| crystal | case | method | remark | energy of the transition state less that on the clean surface, both relative to the gas [eV] |
|---|---|---|---|---|
| CH3OH* → CH3O* + H* step on ruthenium(0001) carrying 3.1 preadsorbed N,N'-dimethylacetamidinate (Me-amd) ligands per nm² | 1.59 nm² cell, Me-amd: N,N'-dimethylacetamidinate | rev-vdW-DF2 | this method missed its lab check on clean surfaces' barriers; it binds differently on the clean surface; the clean surface's cell may differ in width | 0.42 |